Calculated properties

We ran PBEsol on CrTaO4 (I41md) (under biaxial strain of +2% in the (001) plane) and found that its net spin moment is 0.5 μ_B/atom. We ran PBEsol on HfMoN (P3m1) and found that its volumetric mass density is 11.85 g cm⁻³, its average nearest-neighbor distance is 2.145 angstrom, its cell length a is 3.130 angstrom, its lattice parameter c is 4.766 angstrom and its mean distance between the nitrogen site and the 6 closest atoms is 2.158 angstrom. We ran CHGNet 0.3.0 (machine-learned potential) on ReMoO6 (P4/mmm) (under biaxial strain of -1% in the (001) plane) and found that its E_strain is 4.576 meV/atom and its mean in-plane normal stress in the tension-positive convention is -5.404 GPa. When a sheet of PtZrSnSe6 is calculated with LDA, the ionisation energy is 5.8 eV. We ran r2SCAN on HgPb2TeO6 (Fm-3m) and found that its formation energy is -1.0 eV per atom. We ran r2SCAN on K10N3Cl (P-6m2) and found that its electronic density of states near the Fermi level (within about 0.4 eV) is 0.467 states/eV per atom. When Ag2TaNbO6 (R-3) is calculated with PBEsol, the conduction-band effective mass is 0.44 m_e. When Cd3Bi2S2Cl8 (C2/m) is calculated with r²SCAN+D3(BJ), the atomic volume is 26 Å^3/atom.